Simulation summary

When an In atom (bonded to 5 O; 3.87 Å from the defect) at an O vacancy holding one H (charge +1; as H on metal; the missing O was bonded to 2 In and 1 Ga; nearest metals Ga at 1.9 Å, In at 2.3 Å, In at 2.6 Å, Zn at 2.8 Å and In at 3.1 Å) in amorphous InGaZnO4 (cooled at 270 K/ps) is calculated with DFT-r2SCAN (remark: not checked against measurements; a learned potential made the glass; without the cell's charged background, about 0.2 eV higher per unit of positive charge; with the core hole its sign may differ), the In 1s binding energy shift without final-state effects, relative to the In average in the defect-free film is 0.18 eV and the ΔEB(In 1s, initial state) with respect to the same site in the defect-free cell is 0.19 eV.
When O adatom on Ru(10-15) is calculated with optB88-vdW//rev-vdW-DF2 (remark: the same calculation in rev-vdW-DF2 missed its lab check), the energy of formation from H2O(g) and H2(g) is -0.83 eV.
We ran DFT-PBEsol on SrAu2Ge2 in I4/mmm, tetragonal (r²SCAN geometry) and found that its Sharvin conductance per unit area through the (001) plane is 0.605 ×10¹⁵ S/m², its Sharvin conductance per unit area through the (100) plane is 0.477 ×10¹⁵ S/m², its Sharvin conductance per unit area through the (110) plane is 0.460 ×10¹⁵ S/m², its Sharvin conductance per unit area through the (101) plane is 0.497 ×10¹⁵ S/m² and its Sharvin conductance per unit area through the (111) plane is 0.478 ×10¹⁵ S/m².
We ran DFT-r2SCAN on erbium incorporated on the silicon sublattice in beta-Si3N4 (remark: this charge state isn't settled) and found that its Er–N nearest-neighbour bond length for charge +2 is 2.18 Å, its Er displacement from the ideal lattice site, charge state +2 is 2.19 Å, its Er–N nearest-neighbour bond length for charge +1 is 2.17 Å and its Er displacement from the ideal lattice site, charge state +1 is 2.07 Å.
When the (110) antiphase boundary in GaSb in F-43m, cubic (εxx = εyy = −2% with x and y in the plane, one per 30 Å in a periodic cell) is calculated with TASK on r2SCAN geometries (remark: not checked against measurements), the computed energy gap Eg of the pristine crystal (no fault) is 0.915 eV.
We ran PBEsol ΔSCF on r2SCAN+rVV10 geometries on a surface Ir atom (bonded to 9 Ir, and to Cl of the adsorbate; 1.2 Å below the adsorbate-free surface's top heavy atom) beside reacted SiMe3Cl (split into C3H9Si (on O) and Cl (on Ir)) on p(2×2)-O/Ir(111) (0.25 ML, fcc hollow) (surface concentration Γ = 0.98 nm⁻²) (remark: its lab check passed, but had no case like this; other products may be lower) and found that its Ir 4f7/2 BE (vs. EF, one-point calibration to experiment) is 60.58 eV and its Ir 4f7/2 relative binding energy (substrate line set to zero) is -0.22 eV.
When the band of the O-H stretch of OH bonded to Si (2 modes per cell) at the reacting site before the step O-H* + Si(nPr)(OMe)3 → O-Si(nPr)(OMe)2* + MeOH on amorphous SiO2 with 4.1 OH/nm² (computational cell 1.5 nm² in area) is calculated with DFT-PBEsol (remark: such values missed their lab check in r2SCAN+rVV10; one small patch, and a learned potential made the glass), the intensity-weighted average harmonic wavenumber is 3743 cm⁻¹.
When Cu(hfac)(vtms) adsorbed on Cu(111) (hfac: hexafluoroacetylacetonate, vtms: vinyltrimethylsilane, SiC5H12) is calculated with detailed balance with unit sticking on optB88-vdW//rev-vdW-DF2 (remark: the same calculation in rev-vdW-DF2 missed its lab check on binding energies), the log₁₀ of the desorption rate coefficient in s⁻¹ at 200 °C is 1.3, the log₁₀ of the desorption rate coefficient in s⁻¹ at 300 °C is 4.1 and the log₁₀ of the desorption rate coefficient in s⁻¹ at 400 °C is 6.0.
We ran DFT-HSE06 on Re on Hf's site in monoclinic HfO2 in P21/c (net spin 1 μB at charge -2 and 0 μB at charge -3, in a metastable form at charge -2) (remark: one charge is never the lowest (negative U); the host also self-traps holes; such values missed their lab check) and found that its emission FWHM at 0 K for hole capture in charge state -3 is 0.49 eV.
When interstitial H in wurtzite BeO in P63mc (in the lowest form on its migration path) is calculated with DFT-PBEsol (remark: not checked against measurements), the min eig(Pij), elastic dipole tensor, q = -1, EF − E_VBM = 0 (positive for expansion) is 7.2 eV, the intermediate principal double-force moment of the defect (elastic dipole, positive = expansive), charge -1, Fermi level at the top of the valence band is 9.6 eV and the largest principal value of the elastic dipole tensor in charge state -1 with the Fermi level at the VBM (positive for lattice expansion) is 9.6 eV.
When an In atom (neighbours O at 2.14, 2.18, 2.18, 2.20 and 2.20 Å; nearest metal In at 3.26 Å; 4.83 Å from the defect) at an O vacancy (charge +1; the missing O was bonded to 2 In, 1 Ga and 1 Zn; nearest metals Ga at 2.1 Å, In at 2.2 Å, In at 2.5 Å, Zn at 2.5 Å and In at 3.5 Å) in a-In–Ga–Zn–O with cation ratio In:Ga:Zn = 5:1:3 is calculated with DFT-r2SCAN (remark: a learned potential made the glass; the structure isn't a minimum in HSE06; it may ionize in a larger cell; this form is never the stable one in HSE06), the s-orbital spin population in the atom's PAW sphere is 0.005 electrons, the p spin population ρp inside the atom's PAW sphere is 0.001 electrons and the spin-up minus spin-down d occupation in the atom's PAW sphere is 0.000 electrons.
When BaRu3Sn6 in Cmcm (r2SCAN structure, axes c < a < b) is calculated with LAK, the ⟨vF⟩ is 4.27 ×10⁵ m/s.